Simulation summary

DD-PBE0 on HSE06 geometries gives the Li-Fe pair (Li<sub>i</sub>–Fe<sub>Ga</sub>) in wurtzite GaN in #186 (charge 0, spin 2, about Cs symmetry, nucleus: Fe with 4 N at 1.97 to 2.15 Å and 1 Li at 2.33 Å, part of the defect and with the most spin) (remark: transition-metal guests' couplings missed their lab check; the orbital term is left out, and may be large) an isotropic ⁵⁷Fe hyperfine coupling a of -10.9 MHz and an axial ⁵⁷Fe hyperfine coupling b (A∥ = a + 2b) of 5.66 MHz.